Relaxed structures from a DFT study of the gas-phase abstraction RhH(PF3)4 + NH2 → Rh(PF3)4 + NH3

They can include metastable forms and fragments. Learned potentials proposed many of the starting structures.

The products' complex (12 F, 3 H, 1 N, 4 P and 1 Rh atoms, doublet), relaxed in ωB97X-D3(BJ):
21
pbc="F F F"
Rh -0.046 0.063 -0.193
F 2.961 -0.755 -1.334
P 1.617 -1.319 -0.753
F 2.25 -2.275 0.33
F 1.373 -2.394 -1.867
F -3.338 0.056 -0.004
P -2.054 -0.803 0.262
F -2.404 -1.257 1.731
F -2.546 -2.1 -0.471
F -0.699 2.224 -2.56
P -0.523 0.7 -2.242
F -1.84 0.191 -2.922
F 0.464 0.355 -3.409
F 1.198 2.24 1.975
P 0.461 2.093 0.589
F 1.403 3.021 -0.254
F -0.662 3.158 0.849
H 1.33 -0.201 2.679
N 0.538 -0.721 2.319
H -0.252 -0.567 2.935
H 0.769 -1.708 2.339

The reactants' complex (12 F, 3 H, 1 N, 4 P and 1 Rh atoms, doublet), relaxed in ωB97X-D3(BJ):
21
pbc="F F F"
Rh -0.511 -0.072 0.033
F 1.554 -2.606 -0.013
P 0.844 -1.545 -0.913
F 0.278 -2.524 -2
F 2.099 -1.07 -1.718
F -2.265 -2.237 1.708
P -2.226 -0.755 1.209
F -3.673 -0.686 0.612
F -2.526 -0.08 2.588
F -2.274 -0.507 -2.687
P -1.613 0.572 -1.778
F -0.853 1.368 -2.883
F -2.839 1.518 -1.615
F -0.35 3.188 0.349
P 0.471 1.859 0.492
F 1.035 2.103 1.927
F 1.727 2.323 -0.318
H 0.217 -0.539 1.358
N 3.237 -0.087 1.074
H 3.763 0.639 1.577
H 3.905 -0.864 0.999
